MoH2Cp2 adsorbed on Mo(110) by optB88-vdW//rev-vdW-DF2 (remark: the same calculation in rev-vdW-DF2 missed its lab check on binding energies; some starts fell apart, so it may be short-lived) => Gibbs adsorption energy within the harmonic approximation at 200 °C and 10 Pa -1.54 eV, Gibbs adsorption energy within the harmonic approximation at 300 °C and 10 Pa -1.25 eV, Gibbs adsorption energy within the harmonic approximation at 400 °C and 10 Pa -0.96 eV
SiH3F adsorbed on Si-terminated tetragonal MoSi2(112) by rev-vdW-DF2 (remark: this method missed its lab check on binding energies) => Gibbs adsorption energy within the harmonic approximation at 200 °C and 10 Pa 0.77 eV, Gibbs adsorption energy within the harmonic approximation at 300 °C and 10 Pa 0.97 eV, Gibbs adsorption energy within the harmonic approximation at 400 °C and 10 Pa 1.17 eV